DFT results

formula & space group & method & hole mass (in the ab plane) [m_e] & hole mass (along c) [m_e] \\
\hline
cadmium tin chloride (Cd$_{3}$SnCl$_{8}$) & R$\bar{3}$m, No. 166 & r2SCAN+rVV10 & 2.0 & 4.1 \\